Calculated properties

crystal  symmetry  system  theory  result
trigonal FeMnCsO6  P-31m, #162  at the lattice parameters of CsMnOsO6  r2SCAN  density of states within about 0.4 eV of the Fermi level 0.437 states/eV per atom; spin polarisation near the Fermi level 82.07 %; largest spin moment on one atom 2.718 μB
tetragonal IrNdSb  I41md, #109  -  PBEsol  net magnetic moment 1.04 μB per atom